- monoclinic indium aluminum nitride (InAl7N8) (#8), dysprosium substitutional on indium: HSE06 hybrid DFT ZPL energy for electron capture by the +1 charge state 4.23 eV, Franck–Condon shift for electron capture at charge +1 0.77 eV, mean phonon energy ħω for electron capture at q = +1 71 meV, lower limit of the Huang-Rhys parameter for electron capture at q = +1 10.8, classical nonradiative multiphonon (NMP) barrier for electron capture in charge state +1 3.92 eV, peak emission energy E_em for electron capture at charge +1 (if radiative) 3.46 eV
- trigonal BaBiSbO6 (#163), cobalt substitutional on bismuth, in equilibrium with the phases into which the crystal would decompose: r²SCAN with HSE06 band edges (remark: further charges may be stable) E_form at the VBM (q = +2) 0.60 eV, E_form at the VBM (q = +1) 0.26 eV, E_form at the VBM (q = 0) 1.41 eV, E_form at the VBM (q = -1) 3.71 eV, E_form at the VBM (q = -2) 7.33 eV, E_form at the VBM (q = -3) 10.99 eV
- ZnTe, Cl migration by the vacancy mechanism, zinc-blende, on Te's site, paired with a vacancy of Te, charge +3: RPA+ on r²SCAN's orbitals (remark: The guest and the vacancy have formal charges of one sign, so they may repel, and be kept together only by the definition; The lowest form's or the saddle's largest moves, in the smaller cell and then in HSE06, add up to over 0.8 Å, so HSE06's value is less sure; this method missed its lab check) migration energy for three-dimensional diffusion 1.33 eV
- Na14Mg2Te9 (P-3), Na on Mg's site, in the growth that favours it most: r²SCAN+rVV10 with HSE06 band edges (remark: further charges may be stable) E_form at the VBM (q = +1) 1.17 eV, E_form at the VBM (q = 0) 0.88 eV, E_form at the VBM (q = -1) 1.86 eV